DFT results

1. vaterite LuBO3 in C2/c: DD-r2SCANH with spin-orbit coupling lowest direct band-to-band transition energy minus band gap in DD-r2SCANH 0.08 eV
2. Mg3Se2S in Cc: DD-r2SCANH with spin-orbit coupling lowest direct band-to-band transition energy minus band gap in DD-r2SCANH 0.00 eV
3. Si2(CN2)N2 in Aea2: DD-r2SCANH lowest direct band-to-band transition energy minus band gap in DD-r2SCANH 0.06 eV
4. Ag3Al5S9 in C2: DD-r2SCANH with spin-orbit coupling lowest direct band-to-band transition energy minus band gap in DD-r2SCANH 0.04 eV
5. Ra2ZnTeO6 in P63mc: DD-r2SCANH with spin-orbit coupling lowest direct band-to-band transition energy minus band gap in DD-r2SCANH 0.00 eV
6. BeZnPo2 in I-42d: DD-r2SCANH with spin-orbit coupling lowest direct band-to-band transition energy minus band gap in DD-r2SCANH 0.00 eV
7. chalcopyrite CdSiP2: DD-r2SCANH with spin-orbit coupling lowest direct band-to-band transition energy minus band gap in DD-r2SCANH 0.00 eV
8. LiZnSnSbO6 in R3: DD-r2SCANH with spin-orbit coupling lowest direct band-to-band transition energy minus band gap in DD-r2SCANH 0.08 eV
9. Sr3PbSe4 in I4/mmm: DD-r2SCANH with spin-orbit coupling lowest direct band-to-band transition energy minus band gap in DD-r2SCANH 0.00 eV
10. GeTeSe in I212121: DD-r2SCANH with spin-orbit coupling lowest direct band-to-band transition energy minus band gap in DD-r2SCANH 0.34 eV
11. Ba6Sr20MgO26 in I4mm: DD-r2SCANH with spin-orbit coupling lowest direct band-to-band transition energy minus band gap in DD-r2SCANH 0.04 eV
12. UO3 in Pm-3m: DD-r2SCANH with spin-orbit coupling lowest direct band-to-band transition energy minus band gap in DD-r2SCANH 0.63 eV